r²SCAN+rVV10 predicts that C10H18O3 (P-1) has a band-gap shift per unit pressure of 17.1 meV/GPa, a computed ∂E$_g$/∂(ln V) of -0.21 eV, a computed hydrostatic deformation potential of the lowest direct gap (dE/d ln V) of -0.17 eV and a bulk modulus B of 12.4 GPa.